Simulation summary

Ca2Y2Te5 (P-3m1) by r2SCAN+rVV10 → calculated density 4.95 g cm⁻³, formation energy with respect to competing phases 42 meV per atom, energy of cohesion 4.60 eV atom⁻¹
NiZnNa₂O₄ (C2/c) by r2SCAN → ΔE_f -1.5 eV atom⁻¹
(111)-oriented WTa₇Ge₁₆ surface (P222) by r2SCAN → surface energy γ 1.1 J/m²
MgAs₂O₄ (P4₂/mbc) by r2SCAN+U → calculated density 4.04 g cm⁻³
Be₂Si₂SbAs₃ (C2) by r2SCAN → calculated density 4.31 g cm⁻³, formation energy with respect to competing phases 34 meV per atom, energy of cohesion 3.69 eV atom⁻¹
(111)-oriented NiAgF₆ surface (P1̄) by r2SCAN+U+rVV10 (remark: perhaps lowered by a distortion) → surface energy γ 1.0 J/m²
Mn₄N₃ (Cmmm) by r2SCAN → G-modulus 103 GPa, modulus of elasticity in tension 246 GPa
Sr₁₉SiO₂₀ (P2₁), V_Sr[0] center, strontium chemical potential at its upper limit by r2SCAN → defect formation energy 0.2 eV
magnesite (MgCO3) (R-3c) by GW (G₀W₀@r2SCAN) → calculated band gap 9.2 eV
ZrTa5C5 (C2/m), (101) surface by r2SCAN → WF 3.6 eV
CuScSb (R3m) by r2SCAN → volume 20 Å3/atom
Sc₃C₂ (P2/m) by r2SCAN → ΔE_f -0.6 eV atom⁻¹
(111)-oriented AlZnPt₂ surface (P4/mmm) by r2SCAN (remark: on (111), C next to Pt, O to Al and Zn) → r²SCAN barrier height ΔE‡ for dissociating adsorbed CO₂ 0.37 eV, E_a(CO₂(g) dissociative adsorption, r2SCAN) 0.12 eV, r2SCAN dissociative adsorption energy of CO₂ (adjacent fragments) -0.16 eV, E_TS for CO₂ dissociation in r2SCAN 0.12 eV
Nd₄Si₂PO₈Cl (P2₁/m) by r2SCAN → G-modulus 56 GPa, modulus of elasticity in tension 138 GPa
TaLi₃O₄ (I4̄3m), ion: H, by: interstitial, directions: 3 by HSE06 (on a learned potential's structures, which DFT didn't relax again where its forces were small, with any size correction from that potential's own relaxations, and in HSE06's lattice) → 3D migration barrier of interstitial H (HSE06) 0.35 eV
CsZr₂As₃O₁₂ (P2₁3) by r2SCAN → bulk elastic modulus 73 GPa
AgGaSnF7 (Imma) by r2SCAN → calculated density 4.51 g cm⁻³, energy of cohesion 3.84 eV atom⁻¹, density of states at the Fermi level 0.186 per eV per atom
MnRuRh2GaSi (P3m1), (0001) surface by r2SCAN (remark: on the Rh side of (0001), next to Rh) → r2SCAN dissociative adsorption energy of CH₄ (adjacent fragments) 0.90 eV
(001)-oriented SnZr₃C₂Sb surface (P2₁/m) by r2SCAN → WF 5.2 eV
Pd3Te (I4/mmm), (001) surface by r2SCAN → WF 4.4 eV
Mo₄Cu₂O₁₃ (P1̄) by HSE06 → calculated band gap 1.6 eV
V3O7 (C2/c) by r2SCAN+rVV10 → volume 10 Å3/atom
Ba10O(PO4)6 (P-6) by HSE06 → calculated direct band gap 3.82 eV, bandgap calculated with spin–orbit coupling (SOC) 3.80 eV
Al₂₄Pt₉Y₄ (C2/m) by r2SCAN → net magnetic moment μ 0.0 μ_B/atom
Ir₂Cr₃KS₈ (C2/m) by HSE06 → calculated direct band gap 1.79 eV
V₁₃TaS₂₆ (P3̄) by r2SCAN (remark: the magnetic order is undecided) → largest local moment 1.40 Bohr magnetons, saturation magnetization 0.27 T, Fermi-level spin polarization magnitude 84 %, energy of the lowest non-ferromagnetic order relative to the ferromagnetic state 2 meV per magnetic atom
ThSc₈Ca₃O₁₆ (Pm) by r2SCAN → calculated density 4.80 g cm⁻³, formation energy with respect to competing phases 61 meV per atom, energy of cohesion 6.82 eV atom⁻¹, density of states at the Fermi level 0.14 per eV per atom
Zr₅Hf₄N₁₀ (P6₃/mmc) by r2SCAN → bulk elastic modulus 238 GPa
Cu₂Si₂O₅ (Ccc2) by r2SCAN+U+rVV10 → ΔE_f -2.2 eV atom⁻¹
ZrSc₅N₄ (C2/m) by r2SCAN → bulk elastic modulus 150 GPa
Mo₆Cs₂Se₃S₃ (P3̄) by r2SCAN+rVV10 → ΔE_f -0.9 eV atom⁻¹
defect pyrochlore TaCsTeO₆ (Imma) by r2SCAN → ΔE_f -2.2 eV atom⁻¹